Computed values

BEEF-vdW on rescaled rev-vdW-DF2 geometries gives Ag-doped stepped Mo(321) (one dopant atom on the Mo site 0.7 Å below the surface) (remark: the same calculation in rev-vdW-DF2 missed its lab check on pure metals) a substitution energy (Ag taken from solid Ag, Mo returned to solid Mo) of 0.42 eV and a segregation energy (from the like site 4.0 Å deep, negative if this site is favored) of -1.55 eV.